Calculated properties

HF attack on a SiF3-OSiH3 cluster representing SiO2 with Si–O bond rupture in aqueous medium, 3 further explicit waters, etchant at 1 mol/L, associative path
functional: ωB97M-V/C-PCM//B3LYP-D4
remark: this method missed its lab check
Gibbs free energy barrier at 25 °C (largest rise from the reactants or any preceding minimum): 44.2 kJ/mol
log10 of the pseudo-first-order Eyring rate constant per bond in s⁻¹ at 25 °C and 1 mol/L etchant: 5.0

H3O⁺-mediated Sn–O bond hydrolysis in Sn(OH)3–OSn(OH)3 (SnO2 cluster model) in aqueous solution, no further explicit waters, etchant at 1 mol/L, hydrolysis
functional: ωB97M-V/SMD//B3LYP-D4
remark: this method missed its lab check; the metal has fewer neighbors than in many solids, so may react far more easily than its film; the metal may hold too few waters; with so few waters the separated reactants lie too high, so the etchant seems too reactive; ωB97M-V's barriers on metals are below measured ones; forms with a further bridge, which can be much lower, were left out
Gibbs free energy barrier at 25 °C (largest rise from the reactants or any preceding minimum): 50.7 kJ/mol
log10 of the pseudo-first-order Eyring rate constant per bond in s⁻¹ at 25 °C and 1 mol/L etchant: 3.9

Sn-O bond breaking by F⁻(aq) in SnO2 modeled as a Sn(OH)3-OSn(OH)3 cluster, 4 further explicit waters, etchant at 1 mol/L, an alternative to the lowest path found, a path on which the metal first binds the new group
functional: ωB97M-V/C-PCM//B3LYP-D4
remark: this method missed its lab check; the metal has fewer neighbors than in many solids, so may react far more easily than its film; the metal may hold too few waters; ωB97M-V's barriers on metals are below measured ones; forms with a further bridge, which can be much lower, were left out
Gibbs free energy barrier at 25 °C (largest rise from the reactants or any preceding minimum): 57.0 kJ/mol

oxidation of the Ge–Si bond in Ge(SiH3)(OH)2-SiH3 (a cluster model of SiGe) by aqueous H2O2 in the presence of H3O⁺, 3 further explicit waters, etchant at 1 mol/L, its parts already together, multistep oxidation
functional: PBE0-D3(BJ)/SMD//B3LYP-D4
remark: this method missed its lab check; ωB97M-V's barriers for Ge and SiGe are far above those from measured etch rates
Gibbs free energy barrier at 25 °C (largest rise from the reactants or any preceding minimum): 86.9 kJ/mol
log10 of the per-bond transition state theory rate in s⁻¹ at 25 °C with 1 M preformed etchant complex: -2.4